First-principles data

Ru3GdB2 (P6/mmm, no. 191) by DFT (PBE) -> maximum magnetic moment on an individual atom 6.97 μB, magnetization 0.99 T, modulus of the electron spin polarization P(E_F) 1 %, E(lowest non-FM order) − E(FM) 7 meV per magnetic atom
GaNiPu (P-62m, no. 189) by r2SCAN meta-GGA -> maximum magnetic moment on an individual atom 4.67 μB, magnetization 0.00 T, modulus of the electron spin polarization P(E_F) 0.0 %, E(lowest non-FM order) − E(FM) -69 meV per magnetic atom
Cs3NiO5C (P-1, no. 2) by r2SCAN+U (remark: the magnetic order is undecided) -> maximum magnetic moment on an individual atom 0.84 μB, magnetization 0.05 T, E(lowest non-FM order) − E(FM) 0.0 meV per magnetic atom
Gd2Ca7O10 (R-3m, no. 166) by r2SCAN meta-GGA -> maximum magnetic moment on an individual atom 6.79 μB, magnetization 0.00 T, E(lowest non-FM order) − E(FM) -5 meV per magnetic atom
Mn2GeTcO6 (R3, no. 146) by r2SCAN+U -> maximum magnetic moment on an individual atom 4.13 μB, magnetization 0.75 T, E(lowest non-FM order) − E(FM) -125 meV per magnetic atom
NiMn2O6 (P-31m) by r2SCAN+U -> maximum magnetic moment on an individual atom 2.68 μB, magnetization 0.71 T, E(lowest non-FM order) − E(FM) 1 meV per magnetic atom
hollandite-type Ru4RbO8 by r2SCAN+rVV10 -> maximum magnetic moment on an individual atom 0.80 μB, magnetization 0.00 T, modulus of the electron spin polarization P(E_F) 0.0 %, E(lowest non-FM order) − E(FM) -58 meV per magnetic atom
HgMo6Se6S2 (R-3) by r2SCAN meta-GGA -> maximum magnetic moment on an individual atom 0.16 μB, magnetization 0.07 T, modulus of the electron spin polarization P(E_F) 6 %, E(lowest non-FM order) − E(FM) 4.7 meV per magnetic atom
Ni2LiF6 (C2, no. 5) by r2SCAN+U -> maximum magnetic moment on an individual atom 1.74 μB, magnetization 0.00 T, E(lowest non-FM order) − E(FM) -1.1 meV per magnetic atom
Sr2FeTiO6 (R-3m) by r2SCAN+U -> maximum magnetic moment on an individual atom 3.95 μB, magnetization 0.40 T, E(lowest non-FM order) − E(FM) 19 meV per magnetic atom
OsCrBr8 (P2, no. 3) by r2SCAN+rVV10 -> maximum magnetic moment on an individual atom 2.70 μB, magnetization 0.00 T, E(lowest non-FM order) − E(FM) -47 meV per magnetic atom
V4Ni5Sb5 (I-4) by r2SCAN meta-GGA -> maximum magnetic moment on an individual atom 1.63 μB, magnetization 0.00 T, modulus of the electron spin polarization P(E_F) 0.0 %, E(lowest non-FM order) − E(FM) -4 meV per magnetic atom
Al3IrHf2 (P63/mmc, no. 194) by r2SCAN meta-GGA -> maximum magnetic moment on an individual atom 0.30 μB, magnetization 0.14 T, modulus of the electron spin polarization P(E_F) 21 %, E(lowest non-FM order) − E(FM) 18 meV per magnetic atom
FeCaLiF6 (P312, no. 149) by r2SCAN meta-GGA (remark: the magnetic order is undecided) -> maximum magnetic moment on an individual atom 4.04 μB, magnetization 0.00 T, E(lowest non-FM order) − E(FM) 0.0 meV per magnetic atom
gamma-iron(III) oxide-hydroxide (Cmc21, no. 36) by r2SCAN+U -> maximum magnetic moment on an individual atom 3.97 μB, magnetization 0.00 T, E(lowest non-FM order) − E(FM) -105 meV per magnetic atom; vs lab value: FeO(OH) (α (goethite), Pnma): ordered moment = 4 μB (for Fe); FeO(OH) (goethite, Pnma): saturation magnetisation = 0.0025 T (weak moment from uncompensated spins at vacancies)
MoMgNaF6 (P42nm, no. 102) by r2SCAN+U (remark: the magnetic order is undecided) -> maximum magnetic moment on an individual atom 1.77 μB, magnetization 0.31 T, E(lowest non-FM order) − E(FM) 0.0 meV per magnetic atom